Calculated properties

At the r²SCAN on HSE06 geometries level, a silicon atom occupying an aluminum lattice site adjacent to a hafnium atom occupying an aluminum lattice site in aluminum nitride (AlN) (charge +1, spin 1/2, about C1 symmetry, nucleus: N with 1 Si at 1.73 Å, 2 Al at 1.92 to 1.94 Å and 1 Hf at 2.13 Å, 2.13 Å from the atom with the most spin) (remark: sensitive to the k-mesh; in a test radical the isotropic part was over 25% off the all-electron value) shows an a_iso(¹⁴N) of 15.7 MHz and a ¹⁴N anisotropic hyperfine constant b (A∥ = a + 2b) of 1.35 MHz.

According to DD-PBE0 on HSE06 geometries, Re on Ga's site in wurtzite GaN (P63mc) (charge +2, spin 1, about C3v symmetry, nucleus: N with 1 Re at 1.94 Å and 3 Ga at 2.03 Å, 1.94 Å from the atom with the most spin) has an a_iso(¹⁴N) of -1.19 MHz, a ¹⁴N anisotropic hyperfine constant b (A∥ = a + 2b) of -1.68 MHz, a ¹⁴N NQCC of 0.57 MHz and a site spin magnetisation (Voronoi-cell integration) of 0.112 electrons.

According to DD-PBE0 on HSE06 geometries, C on B's site next to Si on B's site in h-BN (P63/mmc) (at the measured lattice, charge +1, spin 1/2, about C1 symmetry, nucleus: N with 1 C at 1.34 Å, 1 B at 1.48 Å and 1 Si at 1.74 Å, 1.74 Å from the atom with the most spin) has an a_iso(¹⁴N) of 25.1 MHz, a ¹⁴N anisotropic hyperfine constant b (A∥ = a + 2b) of 2.36 MHz, a ¹⁴N NQCC of 2.33 MHz and a site spin magnetisation (Voronoi-cell integration) of 0.045 electrons.

At the HSE06 level, P on Si's site next to Ti on Si's site in beta-Si3N4 (P63/m) (charge 0, spin 1/2, about C1 symmetry, nucleus: N with 3 Si at 1.74 to 1.76 Å, 3.16 Å from the atom with the most spin) shows an a_iso(¹⁴N) of 5.25 MHz, a ¹⁴N anisotropic hyperfine constant b (A∥ = a + 2b) of 0.57 MHz, a ¹⁴N NQCC of -2.36 MHz, an electric field gradient asymmetry parameter of 0.21, a site spin magnetisation (Voronoi-cell integration) of 0.015 electrons and a PAW-sphere s spin population of the atom of 0.002 electrons.